Relaxed structures from a DFT study of Cr on Si's site at the Si core of the 90° Shockley partial in SiC (F-43m)

They can include metastable forms and reference structures, such as a clean host or a free molecule. Learned potentials proposed many of the starting structures, and made any amorphous part.

The defect in the dipole's cell (C288CrSi287, charge +2, net moment 2 μB), relaxed in r2SCAN:
576
Lattice="15.0888 -15.1411 0.0158 16.9147 15.1411 -0.0209 0 0 12.3218" pbc="T T T"
Si 17.46 -12.282 0.012
C 12.056 -10.417 0.011
C 17.398 -10.398 0.009
Si 13.836 -9.781 0.01
C 8.443 -7.886 0.018
C 13.823 -7.884 0.007
Si 15.607 -7.256 0.006
Si 10.24 -7.249 0.006
C 15.643 -5.364 0.004
C 20.928 -5.38 0.006
Si 22.701 -4.783 0.021
Si 6.606 -4.702 0.012
Si 17.432 -4.735 0.002
C 22.753 -2.899 0.022
C 27.848 -2.916 0.006
C 6.544 -2.798 0.009
Si 2.882 -2.201 0.011
Si 14.026 -2.207 0
C 2.633 -0.311 0.028
C 14.261 -0.314 0.001
Si 0.815 0.322 0.002
Si 6.099 0.383 0.019
Si 11.015 0.507 0
C 16.266 2.211 -0.005
C 27.271 2.156 0.005
Si 29.045 2.827 -0.006
C 18.15 4.733 -0.002
C 23.548 4.679 0.028
C 12.853 4.759 0
Si 25.351 5.324 0.004
Si 14.628 5.378 -0.002
Si 19.95 5.353 0.003
C 9.342 7.245 -0.004
C 14.633 7.253 0.003
C 19.967 7.253 0.001
Si 11.106 7.858 0.017
Si 16.401 7.887 -0.002
Si 21.757 7.883 0.007
C 11.083 9.717 0.046
C 16.366 9.774 -0.005
C 21.737 9.791 -0.003
Si 12.83 10.358 0.004
Si 18.13 10.407 -0.008
C 18.039 12.298 -0.015
Si 14.474 12.907 -0.018
Si 23.544 2.753 0.064
Si 24.524 -2.322 0.169
C 25.058 -0.5 0.605
C 26.593 -0.493 1.315
Cr 8.785 0.476 1.306
C 13.058 -12.937 1.546
C 14.741 -10.407 1.549
C 20.037 -10.37 1.537
Si 16.506 -9.77 1.548
C 11.13 -7.89 1.549
C 16.492 -7.885 1.546
C 21.778 -7.88 1.54
Si 12.929 -7.259 1.548
Si 23.547 -7.287 1.549
Si 18.261 -7.25 1.545
C 12.963 -5.354 1.547
C 18.292 -5.37 1.542
Si 20.067 -4.752 1.544
Si 9.359 -4.678 1.518
Si 14.771 -4.735 1.544
C 20.148 -2.869 1.537
C 14.871 -2.838 1.543
C 9.393 -2.728 1.476
Si 11.295 -2.185 1.521
Si 16.693 -2.208 1.536
C 22.169 -0.382 1.486
C 16.922 -0.32 1.521
Si 18.757 0.311 1.495
Si 30.178 0.311 1.511
Si 13.463 0.352 1.54
C 3.271 2.229 1.536
C 13.621 2.226 1.535
C 18.953 2.198 1.525
C 8.445 2.368 1.502
Si 20.793 2.803 1.531
Si 4.987 2.909 1.515
Si 15.421 2.855 1.535
Si 10.194 2.953 1.538
C 15.487 4.737 1.539
C 20.844 4.707 1.541
C 26.244 4.663 1.539
C 10.222 4.796 1.536
Si 6.698 5.409 1.514
Si 11.99 5.389 1.545
Si 17.274 5.369 1.538
C 22.666 7.248 1.549
C 17.289 7.258 1.539
Si 13.75 7.877 1.546
Si 19.072 7.888 1.539
C 13.716 9.751 1.547
C 19.044 9.786 1.535
Si 15.466 10.396 1.535
Si 20.823 10.424 1.535
C 15.377 12.281 1.523
Si 17.115 12.929 1.523
C 16.9 14.821 1.518
Si 14.816 -12.296 1.55
Si 11.131 -9.81 1.553
Si 7.543 -7.244 1.56
C 23.543 -5.443 1.557
C 7.548 -5.306 1.55
Si 25.293 -4.835 1.624
C 3.835 -2.815 1.556
Si 21.924 -2.271 1.551
Si 26.967 -2.328 1.553
Si 5.619 -2.163 1.567
C 5.369 -0.266 1.599
C 11.594 -0.29 1.552
Si 3.479 0.349 1.554
Si 26.27 2.723 1.551
Si 22.653 5.323 1.567
C 11.989 7.245 1.554
C 25.265 -2.994 1.714
C 24.384 2.105 1.655
Si 23.92 0.231 1.867
C 29.285 -0.337 3.01
Si 21.338 0.268 3.015
Si 27.404 0.264 2.962
Si 7.575 2.969 3.043
C 15.722 -12.927 3.089
Si 17.466 -12.281 3.093
C 12.052 -10.425 3.089
C 17.398 -10.402 3.088
Si 13.834 -9.785 3.088
Si 19.149 -9.757 3.084
C 8.441 -7.89 3.097
C 13.824 -7.889 3.086
C 19.133 -7.888 3.084
Si 15.607 -7.258 3.085
Si 20.895 -7.269 3.082
Si 10.235 -7.242 3.086
C 15.644 -5.367 3.082
C 20.904 -5.415 3.084
C 10.253 -5.308 3.076
Si 22.67 -4.842 3.09
Si 6.647 -4.664 3.098
Si 12.076 -4.712 3.084
Si 17.431 -4.737 3.081
C 22.676 -3.018 3.087
C 27.852 -2.902 3.101
C 12.147 -2.802 3.085
C 17.531 -2.849 3.076
C 6.641 -2.691 3.099
Si 2.875 -2.203 3.089
Si 14.01 -2.202 3.081
Si 19.324 -2.224 3.074
Si 8.556 -2.146 3.066
C 2.647 -0.308 3.085
C 9.01 -0.303 3.074
C 14.24 -0.311 3.086
C 19.54 -0.336 3.051
Si 0.829 0.324 3.07
Si 16.087 0.327 3.069
Si 10.818 0.388 3.118
C 16.27 2.211 3.071
C 21.655 2.155 3.093
C 27.246 2.162 3.064
C 5.834 2.337 3.078
C 11.005 2.254 3.074
Si 18.083 2.841 3.068
Si 29.035 2.816 3.06
Si 12.788 2.869 3.083
C 12.843 4.74 3.083
C 18.154 4.733 3.075
C 23.545 4.678 3.128
C 7.578 4.812 3.058
Si 25.352 5.32 3.087
Si 9.343 5.409 3.075
Si 14.62 5.369 3.081
Si 19.955 5.354 3.08
C 14.629 7.247 3.083
C 9.339 7.255 3.081
C 19.975 7.261 3.079
Si 11.109 7.853 3.101
Si 16.398 7.884 3.079
Si 21.769 7.895 3.085
C 11.093 9.702 3.128
C 16.363 9.771 3.075
C 21.761 9.821 3.077
Si 12.829 10.361 3.093
Si 18.127 10.405 3.073
C 18.035 12.296 3.064
Si 14.469 12.917 3.055
Si 5.977 0.504 3.178
Si 23.533 2.754 3.184
Si 24.357 -2.346 3.266
C 23.843 -0.513 3.73
C 22.302 -0.502 4.402
Si 8.146 0.535 4.416
C 26.737 -0.381 4.546
C 13.043 -12.94 4.622
Si 14.81 -12.3 4.627
C 14.737 -10.411 4.629
C 20.033 -10.365 4.634
Si 11.15 -9.787 4.63
Si 16.503 -9.773 4.628
C 11.14 -7.877 4.624
C 16.489 -7.888 4.626
C 21.777 -7.873 4.625
Si 12.934 -7.253 4.624
Si 18.258 -7.254 4.623
Si 23.547 -7.276 4.638
Si 7.542 -7.246 4.639
C 12.968 -5.353 4.619
C 18.287 -5.376 4.622
C 23.545 -5.425 4.643
C 7.547 -5.313 4.637
Si 20.06 -4.764 4.621
Si 9.361 -4.686 4.634
Si 14.773 -4.733 4.62
C 20.134 -2.892 4.618
C 3.816 -2.831 4.626
C 9.393 -2.755 4.641
C 14.875 -2.84 4.614
Si 21.906 -2.328 4.609
Si 26.962 -2.271 4.63
Si 5.586 -2.171 4.634
Si 11.283 -2.166 4.649
Si 16.693 -2.207 4.613
C 16.917 -0.319 4.606
Si 3.43 0.347 4.638
Si 13.425 0.345 4.64
Si 18.734 0.315 4.594
Si 30.157 0.309 4.569
C 3.262 2.231 4.623
C 13.63 2.223 4.617
C 18.941 2.204 4.611
C 8.43 2.337 4.585
Si 20.773 2.817 4.618
Si 26.341 2.803 4.637
Si 4.979 2.914 4.636
Si 10.196 2.928 4.616
Si 15.422 2.851 4.614
C 15.49 4.736 4.619
C 20.836 4.717 4.625
C 26.28 4.708 4.622
C 10.213 4.779 4.613
Si 22.646 5.334 4.648
Si 6.695 5.416 4.606
Si 11.986 5.382 4.628
Si 17.275 5.366 4.617
C 11.988 7.241 4.637
C 17.29 7.256 4.618
C 22.663 7.253 4.631
Si 13.75 7.872 4.626
Si 19.071 7.884 4.619
C 13.719 9.744 4.626
C 19.04 9.78 4.614
Si 15.466 10.398 4.615
Si 20.817 10.414 4.616
C 15.376 12.287 4.601
Si 17.116 12.93 4.602
C 16.901 14.824 4.582
Si 25.303 -4.822 4.682
C 25.28 -2.972 4.738
C 5.222 -0.288 4.674
C 11.557 -0.271 4.682
C 24.558 2.14 4.74
Si 24.989 0.258 4.952
C 7.802 -0.293 6.046
Si 21.511 0.26 6.044
Si 8.319 -2.16 6.122
Si 19.335 -2.22 6.149
C 14.284 -0.315 6.149
C 19.624 -0.338 6.096
C 29.368 -0.339 6.125
Si 16.089 0.325 6.143
Si 27.57 0.263 6.08
C 21.686 2.156 6.135
Si 7.579 2.959 6.133
C 7.576 4.803 6.139
C 18.039 12.299 6.146
Si 14.475 12.908 6.143
C 15.715 -12.927 6.17
Si 17.457 -12.281 6.176
C 12.056 -10.418 6.171
C 17.397 -10.397 6.17
Si 13.837 -9.781 6.171
Si 19.146 -9.739 6.167
C 8.443 -7.888 6.179
C 13.824 -7.885 6.166
C 19.138 -7.869 6.164
Si 10.241 -7.252 6.167
Si 15.607 -7.256 6.166
Si 20.905 -7.246 6.164
C 15.643 -5.363 6.162
C 20.927 -5.377 6.166
C 10.272 -5.338 6.157
Si 22.701 -4.782 6.182
Si 6.6 -4.71 6.177
Si 12.089 -4.724 6.16
Si 17.431 -4.734 6.161
C 22.753 -2.898 6.182
C 27.849 -2.915 6.167
C 6.527 -2.812 6.175
C 12.189 -2.826 6.154
C 17.533 -2.844 6.155
Si 2.881 -2.202 6.174
Si 14.03 -2.202 6.155
C 2.643 -0.31 6.186
Si 0.818 0.324 6.16
Si 6.039 0.369 6.213
C 16.273 2.211 6.153
C 27.271 2.156 6.165
C 5.874 2.258 6.159
C 11.07 2.352 6.154
Si 18.079 2.844 6.151
Si 23.544 2.753 6.224
Si 29.046 2.827 6.154
Si 12.827 2.907 6.159
C 18.151 4.733 6.159
C 23.548 4.679 6.189
C 12.866 4.768 6.164
Si 25.351 5.323 6.166
Si 9.342 5.403 6.153
Si 14.632 5.383 6.161
Si 19.95 5.352 6.164
C 9.34 7.25 6.159
C 14.637 7.258 6.165
C 19.966 7.251 6.162
Si 11.106 7.86 6.18
Si 16.403 7.89 6.159
Si 21.755 7.88 6.168
C 11.083 9.719 6.207
C 16.367 9.776 6.156
C 21.732 9.785 6.159
Si 12.83 10.359 6.165
Si 18.13 10.408 6.154
Si 24.524 -2.322 6.33
Si 10.912 0.51 6.286
C 25.058 -0.499 6.766
Si 8.811 0.522 7.356
C 26.593 -0.493 7.476
C 9.412 -2.739 7.621
C 22.167 -0.381 7.647
C 8.45 2.33 7.642
C 13.057 -12.936 7.707
Si 14.816 -12.296 7.713
C 14.741 -10.407 7.71
C 20.031 -10.364 7.697
Si 11.132 -9.811 7.714
Si 16.505 -9.77 7.71
C 11.131 -7.892 7.709
C 16.492 -7.884 7.706
C 21.775 -7.874 7.701
Si 12.93 -7.26 7.708
Si 23.546 -7.284 7.711
Si 7.545 -7.242 7.721
Si 18.261 -7.248 7.706
C 12.966 -5.356 7.705
C 18.291 -5.368 7.703
C 23.543 -5.44 7.719
C 7.552 -5.304 7.711
Si 9.368 -4.676 7.675
Si 14.772 -4.734 7.703
Si 20.066 -4.75 7.705
C 20.146 -2.867 7.698
C 3.829 -2.818 7.719
C 14.876 -2.838 7.7
Si 21.923 -2.27 7.712
Si 26.968 -2.328 7.714
Si 5.608 -2.156 7.736
Si 11.335 -2.162 7.68
Si 16.696 -2.205 7.694
C 11.752 -0.301 7.727
C 16.931 -0.318 7.677
Si 3.475 0.346 7.733
Si 13.502 0.333 7.702
Si 18.76 0.312 7.653
Si 30.18 0.312 7.671
C 3.262 2.229 7.699
C 13.646 2.221 7.696
C 18.957 2.199 7.685
Si 26.27 2.723 7.712
Si 20.795 2.803 7.692
Si 4.976 2.912 7.686
Si 15.428 2.854 7.696
Si 10.201 2.963 7.684
C 15.494 4.738 7.7
C 20.845 4.708 7.702
C 26.245 4.662 7.7
C 10.22 4.803 7.699
Si 22.654 5.323 7.728
Si 6.692 5.418 7.676
Si 11.991 5.391 7.703
Si 17.277 5.37 7.699
C 11.99 7.248 7.716
C 22.667 7.249 7.71
C 17.291 7.259 7.7
Si 13.751 7.878 7.706
Si 19.072 7.889 7.701
C 13.717 9.752 7.708
C 19.043 9.786 7.697
Si 15.466 10.397 7.696
Si 20.821 10.423 7.698
C 15.377 12.282 7.684
Si 17.115 12.929 7.685
C 16.904 14.821 7.678
Si 25.293 -4.833 7.785
C 5.327 -0.264 7.787
C 24.383 2.106 7.816
C 25.265 -2.992 7.875
Si 23.919 0.232 8.028
C 9.106 -0.278 9.056
Si 27.405 0.264 9.123
Si 13.834 -9.785 9.25
Si 19.147 -9.755 9.246
C 13.824 -7.888 9.248
C 19.132 -7.886 9.245
Si 15.607 -7.257 9.246
Si 20.894 -7.267 9.244
Si 10.237 -7.242 9.246
C 15.644 -5.365 9.244
C 20.903 -5.413 9.246
C 10.259 -5.311 9.234
Si 12.082 -4.716 9.243
Si 17.431 -4.735 9.243
C 22.675 -3.017 9.248
C 12.166 -2.812 9.246
C 17.53 -2.847 9.238
Si 14.026 -2.199 9.242
Si 19.324 -2.222 9.236
Si 8.598 -2.116 9.19
C 19.539 -0.334 9.214
C 29.286 -0.336 9.171
Si 0.828 0.324 9.236
Si 16.111 0.326 9.236
Si 21.338 0.269 9.177
Si 10.878 0.357 9.217
C 11.017 2.242 9.214
C 16.281 2.212 9.234
C 27.246 2.162 9.225
C 5.828 2.35 9.233
Si 18.088 2.843 9.23
Si 29.035 2.816 9.222
Si 12.793 2.865 9.226
Si 7.573 2.968 9.18
C 12.846 4.739 9.24
C 18.157 4.735 9.237
C 7.578 4.813 9.207
Si 25.352 5.321 9.248
Si 9.341 5.413 9.232
Si 14.621 5.369 9.238
Si 19.957 5.357 9.242
C 14.63 7.247 9.244
C 9.339 7.259 9.243
C 19.978 7.263 9.24
Si 16.399 7.884 9.24
Si 21.772 7.899 9.246
C 16.363 9.771 9.237
C 21.766 9.827 9.237
Si 18.127 10.405 9.235
C 18.033 12.296 9.227
Si 14.469 12.917 9.216
C 15.72 -12.927 9.252
Si 17.464 -12.283 9.258
C 12.053 -10.425 9.251
C 17.397 -10.402 9.251
C 8.443 -7.889 9.258
Si 22.669 -4.841 9.252
Si 6.654 -4.649 9.256
C 27.852 -2.901 9.262
C 6.654 -2.672 9.255
Si 2.872 -2.202 9.253
C 2.637 -0.308 9.257
C 14.298 -0.312 9.252
C 21.655 2.156 9.255
Si 23.533 2.754 9.346
C 23.545 4.679 9.289
Si 11.109 7.855 9.261
C 11.093 9.703 9.289
Si 12.83 10.362 9.254
Si 24.357 -2.346 9.427
Si 6.01 0.506 9.366
C 23.842 -0.513 9.891
Si 8.156 0.529 10.404
C 22.302 -0.501 10.563
C 26.737 -0.381 10.707
Si 30.156 0.309 10.732
C 8.433 2.337 10.709
Si 10.182 2.922 10.733
C 16.896 14.823 10.746
C 13.042 -12.94 10.784
Si 14.809 -12.301 10.79
C 14.737 -10.411 10.791
C 20.034 -10.362 10.794
Si 11.15 -9.786 10.792
Si 16.503 -9.773 10.79
C 11.14 -7.876 10.787
C 16.489 -7.887 10.788
C 21.779 -7.876 10.785
Si 12.935 -7.254 10.787
Si 18.258 -7.253 10.785
Si 23.547 -7.276 10.798
Si 7.544 -7.242 10.799
C 12.969 -5.353 10.783
C 18.286 -5.375 10.784
C 23.545 -5.425 10.805
C 7.553 -5.305 10.795
Si 20.06 -4.764 10.784
Si 25.302 -4.822 10.843
Si 9.367 -4.68 10.784
Si 14.774 -4.734 10.784
C 20.133 -2.892 10.78
C 3.821 -2.829 10.786
C 14.878 -2.84 10.782
C 9.413 -2.745 10.78
Si 21.906 -2.327 10.77
Si 26.962 -2.271 10.791
Si 5.59 -2.152 10.792
Si 11.299 -2.184 10.795
Si 16.696 -2.206 10.779
C 11.598 -0.289 10.8
C 16.925 -0.319 10.779
Si 3.438 0.34 10.81
Si 13.473 0.347 10.78
Si 18.738 0.316 10.762
C 3.263 2.229 10.786
C 13.629 2.223 10.775
C 18.943 2.205 10.776
Si 20.775 2.818 10.78
Si 26.341 2.803 10.798
Si 4.98 2.916 10.786
Si 15.427 2.854 10.772
C 15.49 4.736 10.779
C 20.838 4.719 10.787
C 26.28 4.708 10.783
C 10.215 4.774 10.766
Si 22.647 5.336 10.809
Si 6.698 5.41 10.759
Si 11.983 5.38 10.779
Si 17.276 5.367 10.777
C 11.987 7.239 10.797
C 17.29 7.256 10.779
C 22.665 7.256 10.791
Si 13.749 7.871 10.785
Si 19.072 7.885 10.78
C 13.718 9.743 10.787
C 19.042 9.781 10.774
Si 15.465 10.397 10.775
Si 20.82 10.419 10.775
C 15.374 12.286 10.763
Si 17.114 12.93 10.763
C 25.279 -2.972 10.899
C 5.21 -0.279 10.852
C 24.558 2.14 10.901
Si 24.989 0.258 11.113
C 7.924 -0.291 12.072
Si 21.512 0.259 12.207
Si 27.569 0.262 12.242
C 15.716 -12.927 12.332
Si 19.148 -9.741 12.327
C 19.139 -7.87 12.327
Si 20.906 -7.25 12.325
C 10.268 -5.329 12.318
Si 12.087 -4.726 12.324
C 12.181 -2.823 12.322
C 17.534 -2.845 12.32
Si 8.344 -2.153 12.253
Si 19.336 -2.221 12.312
C 19.627 -0.339 12.261
C 29.366 -0.34 12.287
Si 16.087 0.325 12.312
C 21.687 2.157 12.297
C 5.883 2.261 12.31
C 11.029 2.322 12.301
Si 18.078 2.844 12.313
Si 7.589 2.942 12.268
Si 12.823 2.903 12.311
C 7.582 4.793 12.295
Si 9.345 5.396 12.308
